First-principles data

* alpha-Al2O3 (space group R-3c), interstitial Fe, in its lowest form at each charge: DFT-HSE06 (remark: not checked against measurements) relaxation volume ΔV_rel of the +3 charge state, Fermi energy at the valence band edge 13.3 Å3, relaxation volume at charge +3, Fermi level at the bottom of the conduction band 37.9 Å3
* 3C-carborundum (space group F4̄3m), pair made of oxygen on the carbon site and aluminum on the silicon site, in its lowest form at each charge: DD-r²SCAN (remark: not checked against measurements) relaxation volume ΔV_rel of the +1 charge state, Fermi energy at the valence band edge 0.9 Å3, relaxation volume at charge +1, Fermi level at the bottom of the conduction band 0.6 Å3, formation energy shift per percent of tensile biaxial (001) strain, q = +1, at E_F = E_V -17 meV/%, strain sensitivity of the defect formation energy under [110] uniaxial tensile stress, signed minimum over orientations (q = +1, Fermi level at VBM) -11 meV/%, strain coefficient of the formation energy (tension positive) for uniaxial loading along [110] with free lateral relaxation, most positive over orientations, charge +1, Fermi level at E_V -7 meV/%
* o-hafnium dioxide (space group Pca2₁), pair made of tantalum on the hafnium site and strontium on the hafnium site, in its lowest form at each charge: DFT-HSE06 (remark: not checked against measurements) relaxation volume ΔV_rel of the -1 charge state, Fermi energy at the valence band edge 11.0 Å3, relaxation volume at charge -1, Fermi level at the bottom of the conduction band 9.6 Å3, formation energy shift per percent of tensile biaxial (001) strain, q = -1, at E_F = E_V -199 meV/%, strain derivative of the defect formation energy under uniaxial tension along [100], charge state -1, Fermi level at the VBM -45 meV/%
* GaAs (gallium(III) arsenide), pair made of sulfur on the arsenic site and magnesium on the gallium site, in its lowest form at each charge: DFT-HSE06 relaxation volume in charge state 0 2.3 Å3, slope of the defect formation energy versus biaxial strain in the (001) plane (tensile positive) for charge state 0 -12 meV/%, lowest slope of formation energy vs. tensile strain among defect orientations, uniaxial stress along [110], charge 0 -6 meV/%, maximum ∂E_form/∂ε over orientations, uniaxial tension along [110] with lateral relaxation, charge state 0 -5 meV/%
* GaN (gallium(III) nitride), pair made of interstitial beryllium and manganese on the gallium site, in its lowest form at each charge: DFT-HSE06 (remark: not checked against measurements) relaxation volume ΔV_rel of the +2 charge state, Fermi energy at the valence band edge 8.6 Å3, relaxation volume at charge +2, Fermi level at the bottom of the conduction band 20.8 Å3, formation energy shift per percent of tensile biaxial (001) strain, q = +2, at E_F = E_V -218 meV/%, strain sensitivity of the defect formation energy under [100] uniaxial tensile stress, signed minimum over orientations (q = +2, Fermi level at VBM) -76 meV/%, strain coefficient of the formation energy (tension positive) for uniaxial loading along [100] with free lateral relaxation, most positive over orientations, charge +2, Fermi level at E_V -73 meV/%
* Si (elemental silicon), pair made of interstitial oxygen and a substitutional sulfur dopant, in its lowest form at each charge: DD-r²SCAN relaxation volume ΔV_rel of the +2 charge state, Fermi energy at the valence band edge 10.9 Å3, relaxation volume at charge +2, Fermi level at the bottom of the conduction band 5.4 Å3, (dE_f/dε_∥)_min over orientations, (001) biaxial strain, tension positive, q = +2, E_F = E_VBM -87 meV/%, maximum dE_f/dε over defect orientations for biaxial tensile strain in the (001) plane, q = +2, E_F at the VBM -82 meV/%, strain sensitivity of the defect formation energy under [110] uniaxial tensile stress, signed minimum over orientations (q = +2, Fermi level at VBM) -93 meV/%, strain coefficient of the formation energy (tension positive) for uniaxial loading along [110] with free lateral relaxation, most positive over orientations, charge +2, Fermi level at E_V 12 meV/%